First-principles data

r2SCAN+rVV10 predicts that N2 adsorbed on hydroxylated wurtzite ZnO(0001), with 5.6 bridging OH per nm² (coverage 0.92 per nm², intact) (remark: the slab has an unscreened polarization field) has a shortest nonbonded distance from adsorbate N to surface Zn of 3.33 Å and a largest change in N-N bond length on adsorption of 0.002 Å.

RPBE//rev-vdW-DF2 predicts that the Langmuir–Hinshelwood step Al(CH3)(a) + H(a) → Al(a) + CH4(a) on the Al-terminated (10-11) face of Ni2Al3 has an activation barrier from the separately adsorbed reactants of 1.82 eV.

GGA-PBEsol predicts that the band of the antisymmetric deformation of CH3 bonded to Si (6 modes per cell) at the reacting site after the step Ge-H* + SiMe3(NMe2) → Ge-SiMe3* + HNMe2 on Ge(111), with one H on each top Ge atom (1.2 nm² cell) (remark: not checked against measurements; the product may have lower forms) has an infrared intensity (per cell, field normal to the surface) of 5.1 km/mol.

r2SCAN meta-GGA predicts that the Cl_C–P_Si pair in 4H-CSi [P63mc] (4H polytype, 0 charge state, C site with 4 Si neighbors at 1.88–1.90 Å and Si site with 4 C neighbors at 1.89–1.90 Å) (remark: such values missed their lab check) has an initial-state C 1s binding-energy shift from the perfect crystal (one atom 2.2 Å from the defect's centre, the lower in value of 2 sorts there) of 0.69 eV, an initial-state C 1s binding-energy shift from the perfect crystal (mean over 2 atoms 2.2 Å from the defect's centre, the higher in value of 2 sorts there) of 0.77 eV, an initial-state C 1s binding-energy shift from the perfect crystal (mean over 4 atoms 3.4 Å from the defect's centre) of 0.41 eV and an initial-state C 1s binding-energy shift from the perfect crystal (mean over 3 atoms 4.1 Å from the defect's centre) of -0.04 eV.

r2SCAN meta-GGA gives one bromine atom captured by a single vacancy in cubic Pd [Fm-3m] (Br in 12-fold Pd coordination) (remark: run without spin, though r2SCAN would give the crystal moments; rough, from a coarse k-mesh) a relaxation volume of 5.6 Å³.

r2SCAN+rVV10 gives the reaction Ga(CH3)3(g) + H* → Ga(CH3)2* + CH4(g) (exchange with a surface group; the two bonds swap partners) at a surface Sn atom next to Ge on hydrogen-passivated germanium (001) surface with 2×1 periodicity (2.56 nm² surface cell) a zero-point correction to the activation barrier (from the adsorbed state) of 0.00 eV, a zero-point correction to the transition-state energy (relative to the separated reactants) of 0.04 eV, a zero-point correction to the adsorption energy before reaction of 0.05 eV and a zero-point correction to the reaction energy (from the separated reactants to the separated products) of 0.11 eV.

r2SCAN meta-GGA predicts that H at an interstitial site in amorphous In-Ti oxide (In:Ti = 5:1 at. ratio) (realization no. 6 of the 155-atom cell, electron chemical potential at the CBM, atomic reference ½H2) (remark: a learned potential made the glass; not checked against measurements) has a formation energy at the most stable site (charge +1) of -1.31 eV and a formation energy at the most stable site (charge -1, counting only the hydride at -1) of 0.92 eV.

HSE06 hybrid DFT gives the W_i defect in cubic Al4AsSb3 [P-43m] (ordered alloy) (remark: a lower state may be missing; this method missed its lab check on levels) a zero phonon line (hole capture at charge 0) of 0.76 eV, a relaxation energy (hole capture at charge 0) of 0.11 eV, a mean phonon energy (hole capture at charge 0) of 36 meV, a lower bound on the Huang Rhys factor (hole capture at charge 0) of 3.1, a classical barrier to nonradiative capture (hole capture at charge 0) of 0.93 eV and an emission peak if radiative (hole capture at charge 0) of 0.65 eV.

rev-vdW-DF2 gives solid C6H12BNO3 (SMILES C1C[N+]23CCO[B-]2(O1)OCC3) (molecular crystal, space group Pca21, 4 formula units per primitive cell) a density of 1.493 g/cm³, a shortest lattice constant of 6.511 Å, a middle lattice constant of 9.570 Å, a longest lattice constant of 11.205 Å and a lowest optical phonon wavenumber at Γ of 37 cm-1.

r2SCAN+rVV10 predicts that tetragonal (P42/nmc) Hf0.5Zr0.5O2 with Al on 3.12% of the cation sites and H on 1.56% of the anion sites (stress-free, one quasi-random Zr16Hf15AlO63H cell) has a mean Bader charge of Al of 2.58 e, a mean Bader charge of Hf of 2.73 e, a mean Bader charge of Zr of 2.70 e, a mean Bader charge of O of -1.37 e and a mean Bader charge of H of -0.62 e.

HSE06 hybrid DFT gives the Os_Zr defect in m-O2Zr (charge +1, spin 3/2, about C1 symmetry, nucleus: Os with 6 O at 1.90 to 2.04 Å, part of the defect and with the most spin) (remark: transition-metal guests' couplings missed their lab check; much of the isotropic part may be the PAW potential's error; the PAW potential made test molecules' isotropic parts too large; the orbital term is left out, and may be large; the isotropic part lacks core polarization; in a test radical the isotropic part was over 25% off the all-electron value) a principal ¹⁸⁹Os hyperfine value (smallest in size) of -294 MHz, a principal ¹⁸⁹Os hyperfine value (middle in size) of -306 MHz and a principal ¹⁸⁹Os hyperfine value (largest in size) of -313 MHz.

r2SCAN meta-GGA gives a Zn atom (bonded to 4 O; to 5 O without the defect; 2.75 Å from the defect) at an O vacancy (charge +2; the missing O was bonded to 1 Ga and 3 Zn; nearest metals Ga at 2.1 Å, Zn at 2.7 Å, Zn at 2.8 Å, Zn at 2.9 Å and Ga at 3.2 Å) in amorphous oxide of Ga and Zn in the atomic ratio 1:1 (remark: such values missed their lab check; a learned potential made the glass; includes a lasting rearrangement of the glass) a quadrupole coupling C_Q of ⁶⁷Zn of 15.1 MHz and a field-gradient asymmetry η of 0.57.

r2SCAN molecular dynamics gives the recoil ejection of Hf from the surface of hydroxylated monoclinic HfO2(-111), with 2.3 terminal OH and 2.3 bridging OH per nm², then modified (OH replaced by F: 3.1 per nm²) (kick along the outward normal to the Hf atom, which has 6 Hf-O and 1 Hf-F bonds to the surface and lies 2.01 Å below the highest atom, 1.31 nm² cell at 0 K, one trajectory after a recoil of 24.01 eV, the departing fragment being the kicked atoms with any ligands that hung on them, less any that have broken away) a kinetic energy of the departing fragment along the normal (at 10.3 fs) of 22.09 eV, a kinetic energy of the departing fragment along the normal (at 20.8 fs) of 18.36 eV, a kinetic energy of the departing fragment along the normal (at 32.8 fs) of 14.27 eV, a kinetic energy of the departing fragment along the normal (at 46.3 fs) of 10.23 eV, a kinetic energy of the departing fragment along the normal (at 64.3 fs) of 6.11 eV and a kinetic energy of the departing fragment along the normal (at 86.8 fs) of 2.74 eV.

r2SCAN on HSE06 geometries gives the F_O–F_O pair in zircon-type O4SiZr (charge +1, spin 1/2, about C2 symmetry, nucleus: O with 1 Si at 1.64 Å and 2 Zr at 2.14 to 2.33 Å, 2.33 Å from the atom with the most spin, mean of 2 alike) (remark: this charge is never the stable one; in a test radical the isotropic part was over 25% off the all-electron value) an isotropic ¹⁷O hyperfine coupling a of -0.27 MHz and an axial ¹⁷O hyperfine coupling b (A∥ = a + 2b) of -0.75 MHz.

PBE0-D3(BJ)//ωB97X-D3(BJ) predicts that the gas-phase dissociative ionization e⁻ + AlCl(NMe2) → AlCl + NMe2⁺ (rearranged) + 2 e⁻ (remark: not checked against measurements) has a thermochemical threshold energy at 0 K of 7.81 eV.

DD-PBE0 on HSE06 geometries gives the Mg_Al–V_O pair in theta-Al2O3 (q = 0, S = 1/2, O site (3 Al neighbors, d_avg = 1.83 Å) and Al site (6 O neighbors, d_avg = 1.93 Å), point group ~C1) (remark: this charge is never the stable one) a net spin on all the Al atoms of 0.60 electrons, a net spin on all the Mg atoms of 0.11 electrons and a net spin on all the O atoms of 0.29 electrons.

HSE06 hybrid DFT predicts that the Mg_Al–V_Al pair in 2H-AlN (charge 0, spin 1, about Cs symmetry, nucleus: N with 3 Al at 1.88 to 1.90 Å, 3.56 Å from the atom with the most spin, mean of 2 alike) (remark: the ground state is unsure; may be spin-contaminated) has an isotropic ¹⁴N hyperfine coupling a of 12.9 MHz, an axial ¹⁴N hyperfine coupling b (A∥ = a + 2b) of 18.9 MHz, a quadrupole coupling eQVzz/h of ¹⁴N of 5.82 MHz, a field-gradient asymmetry η of 0.02, a net spin on the atom (in its Voronoi cell) of 0.848 electrons and a net s spin on the atom (in its PAW sphere) of 0.020 electrons.

HISS predicts that interstitial O near the interface of amorphous HfO2 on amorphous In3GaZn2O8 (4.3 Å into the amorphous In3GaZn2O8 from interface 2, bonded to 1 In + 2 O at charge +2, bonded to 3 In + 1 Zn at charge -2, Fermi level at the VBM of amorphous In3GaZn2O8, against O2 molecules) (remark: one site in one model; includes a wider rearrangement of the stack; not converged with the cell's size; not checked against measurements) has a formation energy (charge -1) of 3.35 eV and a formation energy (charge -2) of 4.65 eV.

HISS gives an O vacancy with 2 N in place of 2 O beside it near the interface of amorphous ZrO2 on amorphous Al2O3 (0.1 Å into the amorphous Al2O3 from interface 1) (remark: one site in one model; shallow levels aren't counted; involves a charge at which two N have bonded as N2 or its anion; a nearby site is lower; a lower state of another sort isn't counted; the defect moves or rebonds away from this site; includes a wider rearrangement of the stack) a stable charge with the Fermi level at the VBM of amorphous ZrO2 of 6 e and a stable charge with the Fermi level at the CBM of amorphous ZrO2 of -2 e.

HSE06 hybrid DFT predicts that F-decorated O vacancy near the interface of amorphous Al2O3 on amorphous In3GaZn2O8 (a-In3GaZn2O8 side of interface 2, d = 6.7 Å) (remark: one site in one model; the defect moves or rebonds away from this site; its depth differs with its charge) has a length of the F atom's shortest bond, to Zn (charge state +1) of 1.975 Å and an intrinsic atomic orbital (IAO) charge of the F atom (charge state +1) of -0.67 e.

r2SCAN meta-GGA gives an O vacancy with added 2 H near the interface of amorphous SiO2 on amorphous InGaZnO4 (3.1 Å into the amorphous InGaZnO4 from interface 2) (remark: one site in one model; a lower structure may be missing; the passivant doesn't stay bonded at the defect; an unsure charge correction; not checked against measurements) a passivation reaction energy (negative if exothermic) exchanging atoms with H2 molecules (Fermi level at mid-gap of amorphous InGaZnO4) of -2.49 eV.

r2SCAN+rVV10 gives the reaction TiCl4 → TiCl3* + Cl* (dissociative adsorption) on W(110), with half a layer of O in threefold hollows (2×1) (1.13 nm² cell) a zero-point correction to the adsorption energy before reaction of 0.01 eV and a zero-point correction to the reaction energy (from the separated reactants to the product) of 0.03 eV.

harmonic transition-state theory on RPBE//rev-vdW-DF2 predicts that the reaction NiCp(NO)* → Ni(Cp)* + NO* on Al/Ni-terminated NiAl(110) precovered with 3.0 (Cp) per nm² (surface cell area 1.64 nm²) (remark: any barrier to entering the layer is left out; may be too fast, as any rise to the separated fragments isn't counted) has a log10 of the reaction probability per collision from the gas (300 °C, if the layer doesn't block it) of -16.3.

r2SCAN meta-GGA predicts that In2O3 in the Ia-3 structure with 3.12% substitution of In by B (9.5×10²⁰ cm⁻³) (periodic neutral doping, 6 O neighbour shell, cell fixed at the r2SCAN lattice of the undoped host, site symmetry 1) (remark: not checked against measurements; another form is close in energy, and other methods may prefer it) has a mean nearest-neighbor distance of B of 2.298 Å, a shortest nearest-neighbor distance of B of 1.396 Å, a longest nearest-neighbor distance of B of 3.389 Å, a displacement of B from the lattice site of 1.06 Å, a mean nearest-neighbor distance of the replaced atom in the undoped host of 2.189 Å and a mean linear lattice strain if the cell were freed of -0.155 %.

ωB97X-D3(BJ) predicts that the gas-phase insertion NbH3Cp2 + SiF2 → NbH2(SiHF2)Cp2 has a Nb-H distance (broken bond, in the product) of 3.45 Å, a Nb-H Mayer bond order (broken bond, in the product) of 0.00, a Nb-Si distance (new bond in the product) of 2.50 Å, a Nb-Si Mayer bond order (new bond in the product) of 0.90, a Si-H distance (new bond in the product) of 1.49 Å and a Si-H Mayer bond order (new bond in the product) of 0.93.

r2SCAN+rVV10//rev-vdW-DF2 gives the reaction Mo(N(CH3)2)2N* → Mo(N(CH3)2)2* + N* on Mo/N-terminated β-Mo2N(001) (remark: this method puts whole depositions too far uphill) a reaction energy (each species adsorbed separately) of 0.31 eV.

r2SCAN meta-GGA gives the 12 In atoms in amorphous In-Ga oxide (In:Ga = 1:5) (defect-free, quenched sample 7) (remark: not checked against measurements; a learned potential made the glass) a mean initial-state In 1s binding-energy shift (of the 4 bonded to 5 O, relative to the mean of all) of -0.10 eV and a mean initial-state In 1s binding-energy shift (of the 6 bonded to 6 O, relative to the mean of all) of -0.02 eV.

r2SCAN+rVV10 predicts that polar orthorhombic (Pca21) Hf0.5Zr0.5O2 ((101) film at -3% biaxial strain, one quasi-random Hf16Zr16O64 cell, lowest unconstrained path found for polarization reversal in 32 formula units) (remark: not checked against measurements; the path passes a structure below both polar states; its saddle is one of uniform reversal) has a switching barrier of 22.7 meV per formula unit.

optB88-vdW on rev-vdW-DF2 geometries gives an ordered monolayer of the carboxylic acid C13H23F3O2 (R-COOH → RCOO* + H*, R = 12,12,12-trifluorododecyl, H* on a surface anion) on adsorbate-free anatase TiO2(101) (2.58 molecules per square nanometre, with 1 in the computational cell) (remark: this kind of calculation missed its lab check; such changes were mostly too negative) a change in work function on coating (the step in the vacuum level, with no band bending) of -0.90 eV.

optB88-vdW//rev-vdW-DF2 predicts that CH2C* → CHC* + H* on Al/Cu-terminated θ-CuAl2(101) (remark: not checked against measurements; the surface itself rearranges) has a reaction energy (each species adsorbed separately) of 0.40 eV.

r2SCAN+rVV10//rev-vdW-DF2 predicts that O2 on the Ir(211) surface at a hexafluoroacetylacetonate precoverage of 1.6 nm⁻² (1.82 nm² cell, hfac: hexafluoroacetylacetonate) (remark: the same calculation in rev-vdW-DF2 missed its lab check on clean surfaces) has an adsorption energy (negative if bound) of -2.77 eV.

RPBE//rev-vdW-DF2 gives the dissociation of adsorbed NH2 into adsorbed NH and H on N-covered, Si-terminated tetragonal WSi2(112) (7.2 N nm⁻²) (surface cell area 1.24 nm²) (remark: not checked against measurements; the surface itself rearranges) a reaction energy (each species adsorbed separately) of 0.19 eV.